Computed values

Task: estimate the DFT (PBE) result for Cu3Au-type Pt<sub>3</sub>Sn.
Answer: elastic Debye temperature θ<sub>D</sub> 242.7 K

Q: What does EAM (force field) give for hcp metallic silver (initial structure: hcp)?
A: The elastic Debye temperature θ<sub>D</sub> is 221.0 K.
Experimentally, Ag (Fm-3m) has a Debye temperature of 225 K (bulk).

Task: estimate the GFN1-xTB (tight binding) result for TaSi<sub>5</sub>Ge<sub>6</sub> (C2).
Answer: elastic Debye temperature θ<sub>D</sub> 266.9 K

Task: estimate the DFT (PBEsol) result for TiCuAl (I4mm).
Answer: elastic Debye temperature θ<sub>D</sub> 485.5 K

Task: estimate the DFT (PBE) result for Y<sub>2</sub>PtZn (P4/mmm).
Answer: elastic Debye temperature θ<sub>D</sub> 249.5 K

Q: What does PBE+D3(BJ) give for zinc hexafluorostannate (Pm)?
A: The elastic Debye temperature θ<sub>D</sub> is 261.5 K.

Task: estimate the DFT-LDA result for Cd<sub>4</sub>Se<sub>3</sub>Te (Pmm2) (lattice fixed to that of Hg<sub>4</sub>Se<sub>3</sub>Te).
Answer: elastic Debye temperature θ<sub>D</sub> 183.6 K

Task: estimate the DFT (PBEsol) result for MoAg (R-3m) (lattice fixed to that of MoCu).
Answer: elastic Debye temperature θ<sub>D</sub> 377.7 K